r²SCAN predicts that trigonal InBN2 [P3m1] (remark: doubtful: it includes the strain energy of another functional's geometry) has an enthalpy of formation of 0.1 eV atom⁻¹.
PBE predicts that orthorhombic Hf2Au3Ga3 [Amm2] (remark: doubtful: it includes the strain energy of another functional's geometry) has an enthalpy of formation of -0.4 eV atom⁻¹.
LDA predicts that rhombohedral ordered Al0.4Ga0.6As [R3m] has an enthalpy of formation of -0.4 eV atom⁻¹.
PET-MAD-S 1.6 (machine-learned potential) predicts that tetragonal Ga2AlP2Sb [I-4m2] has an enthalpy of formation of -0.4 eV atom⁻¹.
SCAN gives BaPbF6 [R-3m] (remark: doubtful: it includes the strain energy of another functional's geometry) an enthalpy of formation of -2.9 eV atom⁻¹.
PBE+U predicts that trigonal Sr5V3Cr2O15 [P-3m1] has an enthalpy of formation of -2.8 eV atom⁻¹.
PBE gives cubic HfGa4 [Im-3m] an enthalpy of formation of 0.1 eV atom⁻¹.
PBE+D3(BJ) gives trigonal In2GaP2As [P3m1] (remark: doubtful: it includes the strain energy of another functional's geometry) an enthalpy of formation of -0.2 eV atom⁻¹.
PBE predicts that WMo2CrN4 [P3m1] (remark: doubtful) has an enthalpy of formation of -0.4 eV atom⁻¹.
PBE predicts that orthorhombic CsCuO [Cmcm] has an enthalpy of formation of -0.9 eV atom⁻¹.
LDA predicts that cubic BaWO3 [Pm-3m] (remark: doubtful: it includes the strain energy of another functional's geometry) has an enthalpy of formation of -2.8 eV atom⁻¹.
PBE predicts that cubic Fe21Pb2Ge6 [Fm-3m] has an enthalpy of formation of 0.2 eV atom⁻¹.